{"compound": "sapphire (Al2O3)", "system": "H interstitial complexed with Zn on the Al site, charge +2, spin 1, about C1 symmetry, nucleus: Al with 6 O at 1.83 to 2.02 Å, 2.0 Å from the atom with the most spin", "method": "HSE06", "remark": "the isotropic part lacks core polarization", "principal ²⁷Al hyperfine value (smallest in size) [MHz]": -11.9, "principal ²⁷Al hyperfine value (middle in size) [MHz]": -12.2, "principal ²⁷Al hyperfine value (largest in size) [MHz]": -13.5}